* freestanding (001)-oriented ZrO2 thin film 6 cation layers thick, cut from the ferroelectric orthorhombic Pca2_1 phase, c as the polar axis, O exchanged for F on the negative surface and F⁻ adsorbed on the positive surface, 3 of each per 1×2 cell of area 53 Å²: PBEsol on r2SCAN+rVV10 geometries (remark: not checked against measurements; includes the effect of the field from its faces' net charge; rough, as the bare film leaves this phase) surface charge-pair formation energy E_f with respect to the clean film (per pair, HF in, H2O out, favorable if negative) -2.513 eV
* wurtzite AlN in P63mc, Fe on Al's site, charge +1, 4 unpaired electrons, no free-carrier scattering, 1e20 defects/cm³: PBEsol (partly with r2SCAN force constants) + T-matrix and Boltzmann transport (remark: the same calculation in r2SCAN missed its lab check on dopants that give free carriers; the defect's scattering is probably a little low; leaves out scattering by the defect's spin or reorientation; the force constants are rough; sensitive to a small gap between the defect's levels) avg. phonon-defect relaxation rate 1/τ_def (f = 2 THz) 2.4 ns⁻¹, avg. phonon-defect relaxation rate 1/τ_def (f = 3 THz) 15 ns⁻¹, avg. phonon-defect relaxation rate 1/τ_def (f = 4 THz) 73 ns⁻¹, avg. phonon-defect relaxation rate 1/τ_def (f = 6 THz) 200 ns⁻¹, avg. phonon-defect relaxation rate 1/τ_def (f = 8 THz) 100 ns⁻¹, avg. phonon-defect relaxation rate 1/τ_def (f = 12 THz) 130 ns⁻¹
* Ca-doped, O-deficient tetragonal HfO2 (P42/nmc) with Ca on 3.12% of cation sites and compensating vacancies on 1.56% of O sites, ε_xx = ε_yy = -3% referred to the polar phase's (111) plane, this phase's own lowest-energy orientation, one SQS realization, Hf31CaO63: DFT (r2SCAN) (remark: the same calculation in r2SCAN+rVV10 missed its lab check; the tetragonal cell is distorted, and is tetragonal only on average) mean strain-clamped static permittivity, electronic plus ionic 23.8, static permittivity normal to the film at fixed strain, with its fourfold axis at about 55° to the film's normal 24.5, ε_min^S (static, smallest principal value) 16.4, intermediate principal low-frequency dielectric constant at constant strain, ionic plus electronic 26.3, largest principal static ε_r at constant strain 28.6
* gas-phase ion-pair formation e⁻ + YMe → Y⁺ + CH3⁻ + e⁻: CCSD(T)//ωB97X-D3(BJ) (remark: not checked against measurements; a ground state's spin is unsure) thermochemical reaction threshold ΔE(0 K) 8.94 eV
* the aqueous oxidation of the Ga-P bond of Ga(OH)2(H2O)-PH2 (a cluster model of GaP) by Br2, 3 further explicit waters, etchant at 1 mol/L, multistep oxidation: ωB97M-V/C-PCM//B3LYP-D4 (remark: this method missed its lab check; in ωB97M-V/SMD it lies below a neighboring minimum, so is no barrier from that side; the vibrations don't confirm a saddle; includes the metal's uptake of water; the metal may hold too few waters) Gibbs energy of the third transition state relative to the separated reactants (Ga-Br forms and P-Br breaks, 25 °C) -164.3 kJ/mol
* YAl3N4 in Cm, Fe on Al's site, an ordered alloy, on the 2a site with 4 N neighbours at a mean 1.96 Å, in the growth that favours it most, with chemical potentials relative to the elements of 0 eV for Fe and -2.23 eV for Al: r2SCAN with HSE06 band edges (remark: the host itself is unstable; the chemical potentials are unsure; not checked against measurements) charge-state +3 formation energy (E_F at the VB maximum) -0.67 eV, charge-state +2 formation energy (E_F at the VB maximum) -0.61 eV, charge-state +1 formation energy (E_F at the VB maximum) -0.08 eV, charge-state 0 formation energy (E_F at the VB maximum) 0.70 eV, charge-state -1 formation energy (E_F at the VB maximum) 3.36 eV, charge-state -2 formation energy (E_F at the VB maximum) 7.07 eV
* C in Fd-3m, interstitial B, neutral, 1 unpaired electron, 1e20 defects/cm³: r2SCAN + T-matrix and Boltzmann transport (remark: this method missed its lab check; leaves out scattering by the defect's spin or reorientation) κ_L at 200 K 1310 W/mK, κ_L at 400 K 512 W/mK, κ_L at 600 K 417 W/mK
* tetragonal SrTiO3 in I4/mcm, point defect v_Ti, charge -1, spin 1/2, about C1 symmetry, nucleus: O with 2 Ti at 1.86 to 2.06 Å and 3 Sr at 2.70 to 2.84 Å, 2.9 Å from the atom with the most spin: hybrid DFT (HSE06) (remark: this charge is never the stable one; the state is in doubt; some of the distortion may be the host's own) isotropic ¹⁷O hyperfine constant A_iso -4.78 MHz, A_dip(¹⁷O) (A∥ = A_iso + 2A_dip) -2.96 MHz, oxygen-17 quadrupole coupling constant (QCC) 1.13 MHz, η_EFG 0.69, spin-up minus spin-down electron count in the atom's Voronoi cell 0.017 electrons, s-orbital spin population in the atom's PAW sphere 0.001 electrons
* SiO2 on Si3N4, O atom (bonded to 2 Si at 1.61 to 1.67 Å with an angle of 125°; 2.3 Å from the defect's centre; 0.8 Å into the amorphous Si3N4 from the interface) at a Si dangling bond (backed by two N and one O) with added Cl (charge 0; 0.1 Å into the amorphous SiO2 from the interface) in a stack: HSE06 ΔSCF (remark: atoms' shifts narrowly missed their lab check; one small model of the interface) ΔBE (O 1s, same atom, with defect minus without) 0.30 eV
* scission of surface-bound CH3C into surface-bound CH3 and a carbon adatom on Mo(110): optB88-vdW//rev-vdW-DF2 (remark: the same calculation in rev-vdW-DF2 missed its lab check) forward activation barrier from the adsorbed reactant 1.51 eV
* aqueous cleavage of the Ge-Cl bond of Ge(OH)3-Cl by HF with H3O⁺, microsolvated by 3 additional H2O, c(preassociated etchant) = 1 mol/L, associative path: ωB97M-V/SMD//B3LYP-D4 (remark: this method missed its lab check; the change with temperature is unreliable) Gibbs free energy barrier at 80 °C (largest rise from the reactants or any preceding minimum) 54.9 kJ/mol, base-10 logarithm of the per-bond Eyring rate in s⁻¹ at 80 °C and a pre-associated etchant concentration of 1 mol L⁻¹ 4.7
* OH-terminated m-HfO2(-111) (terminal OH: 2.3 nm⁻², bridging OH: 2.3 nm⁻²), C atom (in C12H15HfO; bonded to H, 2 C and Hf; one of 8 alike) of the adsorbed product of the step O-Hf(MeCp)2(OMe)* + H2O → O-Hf(MeCp)2(OH)* + MeOH (earlier: Hf(MeCp)2Me(OMe) binds at O-H and loses Me as CH4), 0.76 nm⁻² coverage: HSE06 ΔSCF on r2SCAN+rVV10 geometries (remark: not checked against measurements; the product may have lower forms) core-level C 1s binding-energy shift (relative to C bonded to H, 2 C and Hf in gaseous Hf(MeCp)2Me(OMe), 1.42, 1.42 and 2.50 Å from its heavy neighbours) -0.02 eV
* gas-phase ion-pair dissociation e⁻ + WHCl4 → WHCl3⁺ + Cl⁻ + e⁻: CCSD(T)//ωB97X-D3(BJ) (remark: not checked against measurements) thermochemical reaction threshold ΔE(0 K) 7.56 eV
* a-InGaO (In:Ga = 3:1), O atom (of a hydroxyl; neighbours In at 2.17 Å (which has 6 O), Ga at 2.17 Å (6 O), In at 2.34 Å (5 O); H at 0.979 Å; 0.98 Å from the defect) at an O vacancy holding two H (charge +2; as one H on metal and a hydroxyl; the missing O was bonded to 3 In; nearest metals In at 1.8 Å, In at 2.2 Å, In at 2.3 Å, In at 3.7 Å and In at 3.7 Å): LAK on r2SCAN geometries (remark: such values missed their lab check; a learned potential made the glass) ¹⁷O C_Q -5.58 MHz, quadrupolar asymmetry 0.11
* abstraction reaction Zn(CH3)2 + H → Zn(CH2)(CH3) + H2 in the gas phase: transition-state theory with Eckart tunneling on ωB97M-V//ωB97X-D3(BJ) log10 of the high-pressure-limit rate constant (cm³ molecule⁻¹ s⁻¹) at 100 °C -15.0, log10 of the high-pressure-limit rate constant (cm³ molecule⁻¹ s⁻¹) at 200 °C -14.1, log10 of the high-pressure-limit rate constant (cm³ molecule⁻¹ s⁻¹) at 300 °C -13.4, log10 of the high-pressure-limit rate constant (cm³ molecule⁻¹ s⁻¹) at 400 °C -12.9
* SiC in P63mc, recoiling C atom, 4H polytype, PKA on one of the inequivalent sites with 4 Si nearest neighbors, 192-atom supercell at 0 K, recoil toward a bonded neighbor about 3° off that bond axis, 3° from the closest bond direction, 68° from the c axis, impact parameter 0.1 Å with the Si atom 1.9 Å ahead, single trajectory at a PKA energy of 42.8 eV: r2SCAN molecular dynamics final N_vac(C) 0.00, final N_vac(Si) 1, number of displaced atoms remaining (interstitial, off-site or antisite) 1, N_repl (same-species replacements) 1, final PKA displacement 0.1 Å
* gaseous Ir(OH)2⁻, triplet, anion of: dihydroxoiridium: ωB97X-D3(BJ) energy of zero-point vibrations 0.667 eV, minimum harmonic frequency ω_min 146 cm^-1, highest harmonic frequency ω_max 3836 cm^-1
* SiBr3I_ads → SiBr3_ads + I_ads on silicon-terminated tetragonal MoSi2(112): RPBE//rev-vdW-DF2 (remark: not checked against measurements; an adsorbate has partly split) reaction energy E_rxn, non-interacting separate adsorbates -1.52 eV
* amorphous In-Ga-Zn-O (In:Ga:Zn = 1:1:2), O atom (bonded to 2 In, 1 Ga and 1 Zn; 3.37 Å from the defect) at an O vacancy holding two H (charge +2; as one H on metal and a hydroxyl; the missing O was bonded to 2 In and 2 Zn; nearest metals Zn at 1.8 Å, In at 2.1 Å, In at 2.4 Å, Zn at 3.0 Å and Ga at 3.4 Å): DFT (r2SCAN) (remark: not checked against measurements; a learned potential made the glass; without the cell's charged background, about 0.2 eV higher per unit of positive charge; with the core hole its sign may differ) initial-state O 1s core-level binding energy shift relative to the O average in the defect-free film 0.95 eV, initial-state O 1s core-level shift (CLS) from the same atom's binding energy in the pristine structure 0.11 eV
* substitutional Rh on the W site in amorphous W2N, average over sites: PBEsol on r2SCAN geometries (remark: not checked against measurements; a learned potential made the glass; sites were chosen for an easy hop of the host's atom) impurity–vacancy binding energy with a neighboring V_W (positive values mean attraction) 0.07 eV, vacancy exchange barrier with a neighboring W vacancy 1.57 eV, activation energy of the vacancy hop relative to that of W itself (difference in barriers minus vacancy binding) -0.09 eV
* cyclopentadiene adsorbed on Al/Ni-terminated NiAl(110): r2SCAN+rVV10//rev-vdW-DF2 (remark: the same calculation in rev-vdW-DF2 missed its lab check on binding energies) adsorption Gibbs free energy ΔG_ads(T, p) at T = 200 °C and p = 10 Pa, harmonic approximation 0.41 eV, adsorption Gibbs free energy ΔG_ads(T, p) at T = 300 °C and p = 10 Pa, harmonic approximation 0.68 eV, adsorption Gibbs free energy ΔG_ads(T, p) at T = 400 °C and p = 10 Pa, harmonic approximation 0.95 eV
* pristine TiN (100) facet, Si atom (bonded to 3 C and Cl) of intact adsorbed SiMe3Cl, 0.86 nm⁻² coverage: r2SCAN ΔSCF on r2SCAN+rVV10 geometries (remark: not checked against measurements; at best metastable, as a reacted form is lower; the hole is probably overscreened in this small cell) work-function-corrected Si 2p3/2 BE shift (adsorbate-free surface Φ added) relative to Si bonded to 3 C and Cl in gas-phase TMSCl -1.51 eV, final-state (screening) part of the Si 2p3/2 shift (relative to Si bonded to 3 C and Cl in gaseous SiMe3Cl, after adding the adsorbate-free surface's work function) -2.15 eV
* the gas-phase reaction Zn(NEtMe)2 → Zn(NHMe)(NEtMe) + C2H4: ωB97M(2)//PBE0-D3(BJ) (remark: not checked against measurements) H_TS − H_reactants at 298 K, single step 267.9 kJ/mol
* pseudomorphic Ta on Pt(110): r2SCAN+rVV10 misfit strain ε_m, fcc (110) reference at equal volume per atom (tensile positive) -5.4 %
* polar orthorhombic (Pca21) HfO2 with Sc on 12.5% of the cation sites and Ta on 12.5% of the cation sites, σ = 0, single SQS configuration, Hf24Sc4Ta4O64: r2SCAN+rVV10 average transverse effective charge Z*_T of Sc 4.01 e, average transverse effective charge Z*_T of Hf 5.24 e, average transverse effective charge Z*_T of Ta 6.22 e, average transverse effective charge Z*_T of O -2.60 e
* Ru(0001) with a (2×2) overlayer of 0.25 ML O in hcp hollow sites, reaction SiMe3(NMe2) → SiMe3* + NMe2* (SiMe3(NMe2) = (dimethylamino)trimethylsilane), in-plane cell area 1.01 nm²: r2SCAN+rVV10 Bader charge of the reacting Ru atom at the transition state 0.36 e, Bader charge of the reacting Si atom at the transition state 2.99 e, Bader charge of the reacting N atom at the transition state -1.10 e
* a-Si3N4 with 4.3 NH2/nm² and 4.3 NH/nm², reaction WF6 → WF5* + F* at a full inhibitor layer of acetylacetone (enol) (bound by Hacac + NH2* → C5H7O2* + NH3; 3.4 per nm²), surface cell area 1.16 nm², p = 10 Pa: transition-state theory on rev-vdW-DF2//r2SCAN+rVV10 (remark: not checked against measurements; from a constrained structure, not a true saddle; its edge-sharing tetrahedra may be unusually reactive; its electronic state is in doubt; one patch of a glass that a learned potential made; the slab has a lower form; with estimated vibrations) k_B T² d ln k/dT for the reaction from the adsorbed state at 400 °C 1.70 eV, log10 of the rate constant from the adsorbed state in s⁻¹ at 400 °C 0.0, log10 of the site-normalised forward rate (s⁻¹) at 400 °C, reverse step neglected -10.4
* B2 AuCd in Pm-3m: DFT (PBEsol) (remark: not checked against measurements; the lattice has imaginary phonons at 295 K in one or more functionals) Sharvin conductance per unit area through the (001) plane 0.830 ×10¹⁵ S/m², Sharvin conductance per unit area through the (110) plane 0.808 ×10¹⁵ S/m², Sharvin conductance per unit area through the (111) plane 0.840 ×10¹⁵ S/m², orientation-averaged ballistic conductance per unit area 0.821 ×10¹⁵ S/m²
* substitutional Cu on the Ta site in amorphous TaB2, average over sites: DFT (r2SCAN) (remark: not checked against measurements; a learned potential made the glass) substitutional energy with respect to bulk copper and bulk tantalum 2.03 eV
* amorphous hydrogenated silicon carbide (a-SiC:H) containing 42 at.% hydrogen (Si40C44H60 model), reaction Si-C + H2O → Si-OH + H-C of one molecule with one Si-C bond, at a 1.86 Å scissile bond chosen as representative, where the attacked silicon has 1 H and 3 C ligands and the leaving carbon binds 4 Si, its other bonds at 95°, 104° and 109° to this one: r2SCAN on r2SCAN+rVV10 geometries (remark: barely checked against measurements; the glass is a bond-switching model; probably about 0.2 eV too low, to judge by coupled cluster on molecules) E(TS) − E(free molecule) − E(empty glass) 2.57 eV, ΔE‡ relative to the molecule's lowest minimum beside the bond 2.64 eV
* Nb in Im-3m, free-standing 1.52 nm diameter [100] nanowire, longitudinal transport at 300 K, 33 atoms per period: RPBE on rescaled r2SCAN geometries (remark: not checked against measurements; functionals differ widely on its moments; its moments gain little, and may vanish with more k-points; the k-mesh may miscount a channel) ballistic conductance at -0.2 eV relative to the Fermi level 28.1 G₀, ballistic conductance at -0.1 eV relative to the Fermi level 25.5 G₀, ballistic conductance at +0.1 eV relative to the Fermi level 23.9 G₀, ballistic conductance at +0.2 eV relative to the Fermi level 23.7 G₀
* hexagonal La2O3 in P-3m1, F on O's site next to Si on La's site, in its lowest form at each charge: DD-r2SCAN (remark: not checked against measurements) defect relaxation volume for q = 0 3.3 Å3, formation energy sensitivity to equibiaxial tensile strain in the (001) plane for the defect with charge 0, ∂E_form/∂ε 24 meV/%, strain derivative of the defect formation energy for uniaxial stress along [100] (tensile strain positive), charge state 0, minimum over defect orientations -9 meV/%, strain derivative of the defect formation energy for uniaxial stress along [100] (tensile strain positive), charge state 0, maximum over defect orientations 12 meV/%